DFT results

## Ba<sub>3</sub>IrO<sub>6</sub> (space group P2<sub>1</sub>/c, #14)
r2SCAN results
rigidity modulus: 37 GPa
Young's modulus: 98 GPa

## Li<sub>5</sub>N<sub>3</sub>Zn<sub>2</sub> (space group R3m, #160)
r2SCAN results
rigidity modulus: 59 GPa
Young's modulus: 144 GPa

## Zr5N6 (space group C2/m)
r2SCAN results
rigidity modulus: 131 GPa
Young's modulus: 328 GPa

## CaCo<sub>2</sub>Si<sub>2</sub> (space group Pnma, #62)
r2SCAN results
rigidity modulus: 26 GPa
Young's modulus: 72 GPa

## InTaF6 (space group Ia-3)
r2SCAN results
rigidity modulus: 6 GPa
Young's modulus: 15 GPa

## TaB (space group I41/amd)
r2SCAN results
rigidity modulus: 216 GPa
Young's modulus: 524 GPa

## inverse Heusler AlMn<sub>2</sub>Ni
r2SCAN results
rigidity modulus: 48 GPa
Young's modulus: 126 GPa

## BaCe(O2)3 (space group Pm-3)
r2SCAN results
rigidity modulus: 75 GPa
Young's modulus: 185 GPa

## IrOs (space group P4/mmm, #123)
r2SCAN results
rigidity modulus: 272 GPa
Young's modulus: 667 GPa

## As<sub>36</sub>Ga<sub>18</sub>GdIn<sub>17</sub> (space group P-4m2, #115)
r²SCAN+rVV10 results
rigidity modulus: 33 GPa
Young's modulus: 84 GPa

## Br<sub>4</sub>MgRb<sub>2</sub> (space group I4/mmm, #139)
r²SCAN+rVV10 results
rigidity modulus: 9 GPa
Young's modulus: 23 GPa

## Ba3Ge2Si2Se (space group I4cm)
r2SCAN results
rigidity modulus: 22 GPa
Young's modulus: 56 GPa